Simulation summary

Compound & Space group & System & Method & Remark & Aluminum-27 nuclear quadrupole coupling eQV_zz/h [MHz] & Local spin population from Voronoi analysis [electrons] \\
\hline
AlN & - & pair made of B at the Al position and Y at the Al position, charge -1, spin 1/2, about Cs symmetry, nucleus: Al with 4 N at 1.85 to 1.90 Å, 4.6 Å from the atom with the most spin & DD-PBE0 on HSE06 geometries & - & 2.45 & 0.007 \\
α-Al2O3 & R-3c & Ag interstitial defect, charge 0, spin 1/2, about C3 symmetry, nucleus: Al with 3 O at 1.78 Å and 1 Ag at 2.17 Å, with the most spin & DD-PBE0 on HSE06 geometries & this charge is never the stable one & -19.0 & 0.328 \\
HfZrO4 & Pc & Al on Zr's site next to a vacancy of O, polar orthorhombic phase, Hf and Zr in alternate (001) planes, charge 0, spin 1/2, on the O site with 2 Hf and 2 Zr at a mean 2.19 Å, about C1 symmetry, nucleus: Al with 6 O at 1.90 to 2.14 Å, part of the defect, 3.8 Å from the atom with the most spin & DD-PBE0 on HSE06 geometries & - & -4.19 & 0.002 \\
monoclinic HfO2 & P2_1/c & pair made of Al at the Hf position and La at the Hf position, charge -1, spin 1/2, about C1 symmetry, nucleus: Al with 6 O at 1.85 to 2.22 Å, part of the defect, 1.87 Å from the atom with the most spin & DD-PBE0 on HSE06 geometries & this charge is never the stable one & -4.33 & -0.004 \\
beta-Ga2O3 & - & pair made of Al at the Ga position and Fe at the Ga position, charge 0, spin 5/2, on the Ga site with 6 O at a mean 2.00 Å and the Ga site with 6 O at a mean 2.00 Å, about C1 symmetry, nucleus: Al with 6 O at 1.89 to 2.00 Å, part of the defect, 3.03 Å from the atom with the most spin & r2SCAN on HSE06 geometries & - & 2.15 & 0.003 \\